RuAl(110)/FE-Hf<sub>0.5</sub>Zr<sub>0.5</sub>O<sub>2</sub>(001) (Pca2_1)/RuAl(110) junction at zero bias (short circuit), 8 cation planes thick, ordered alloy, CsCl-type RuAl strained to fit the film, abrupt single-domain model, polarization counted from cubic fluorite, with 1 O removed for each outermost cation at its top interface, polarized toward the top interface by RPBE on r2SCAN+rVV10 geometries (remark: not checked against measurements; includes any change in the interface's reconstruction) → energy relative to the stoichiometric interface (O<sub>2</sub> reference at 0 K, uncorrected) 3.40 eV per O removed
orthorhombic (Pca2_1) HfO<sub>2</sub>(001) ferroelectric capacitor with Ti-terminated TiN(111) electrodes at zero bias, 8 cation planes thick, rock-salt TiN strained to fit the film, abrupt single-domain model, polarization counted from cubic fluorite, with 1 O removed for each outermost cation at its top interface, polarized away from the top interface by PBEsol with a finer k-mesh on r2SCAN+rVV10 geometries (remark: not checked against measurements; an energy is sensitive to spin; includes any change in the interface's reconstruction) → energy relative to the stoichiometric interface (O<sub>2</sub> reference at 0 K, uncorrected) 5.37 eV per O removed